ωB97X-D3(BJ) gives the gas-phase abstraction RuCl2(CO)3 + SiH3 → RuCl(CO)3 + SiH3Cl a ΔrS(298 K, 1 bar) of 7.3 J/(mol K) and a ΔZPE of reaction of 6.6 kJ/mol. ωB97X-D3(BJ) gives the gas-phase reaction HfCp2Cl2 + C6H5OH → Hf(OC6H5)CpCl2 + CpH (second reactant: a molecular model of a phenolic hydroxyl; surface modeled: an oxidised carbon mask, or a resist) a ΔrS(298 K, 1 bar) of 14.6 J/(mol K) and a ΔZPE of reaction of -7.4 kJ/mol. ωB97X-D3(BJ) predicts that the gas-phase proton-transfer reaction SiH(CH3)3 + HCl → SiCl(CH3)3 + H2 has a ΔrS(298 K, 1 bar) of -25.3 J/(mol K) and a ΔZPE of reaction of -8.3 kJ/mol. ωB97X-D3(BJ) predicts that the gas-phase ligand exchange HfF4 + SiH3N(CH3)2 → Hf(N(CH3)2)F3 + SiH3F has a ΔrS(298 K, 1 bar) of 6.7 J/(mol K) and a ΔZPE of reaction of -1.3 kJ/mol. ωB97X-D3(BJ) predicts that the gas-phase reaction Mo(N(CH3)2)4 + HOSiH2OSiH2OH → Mo(OSiH2OSiH2OH)(N(CH3)2)3 + HN(CH3)2 (second reactant: a molecular model of a pair of neighbouring silanols; surface modeled: silica) has a ΔrS(298 K, 1 bar) of -23.5 J/(mol K) and a ΔZPE of reaction of 9.2 kJ/mol. ωB97X-D3(BJ) predicts that the gas-phase reaction MoOF4 + SiCl(OSiH3)3 → MoOClF3 + SiF(OSiH3)3 (second reactant: a molecular model of a chloride; surface modeled: silica) has a ΔrS(298 K, 1 bar) of -6.8 J/(mol K) and a ΔZPE of reaction of 1.5 kJ/mol. ωB97X-D3(BJ) predicts that the gas-phase reaction C6H5NH2 + cyclo[NHSiH2NHSiH2] → C6H5NHSiH2NHSiH2NH2 (second reactant: a molecular model of a silazane ring of two Si; surface modeled: silicon nitride) (remark: a structure keeps a stray imaginary mode) has a ΔrS(298 K, 1 bar) of -155.0 J/(mol K) and a ΔZPE of reaction of 5.8 kJ/mol. ωB97X-D3(BJ) gives W(CO)5 + Si2H6 → W(SiH3)2(CO)5 (gas phase, oxidative addition) (remark: the bond is only partly broken in the product) a ΔrS(298 K, 1 bar) of -172.3 J/(mol K) and a ΔZPE of reaction of 10.5 kJ/mol.